Computed values

formula	symmetry	functional	mean distance from the N site to its 2 nearest neighbours [Å]
Al2B2NAs3	Cm	r²SCAN	1.537